DFT results

r²SCAN run on Zr diffusion along the bcc Mo Σ5[001](310) STGB (remark: this method missed its lab check) finished: migration barrier of the pair of substitutional Zr and a vacancy on Mo sites (along [001]) = 2.43 eV, migration barrier of the pair of substitutional Zr and a vacancy on Mo sites (along [1-30]) = 2.71 eV